According to DFT-r2SCAN, F diffusion along the Σ11 (332)[1-10] symmetric tilt grain boundary in bcc W (remark: this method missed its lab check) has a ΔE_sub of F relative to the most stable F state there of 0.77 eV and an interstitial fluorine energy relative to the most stable fluorine state there of 0.00 eV.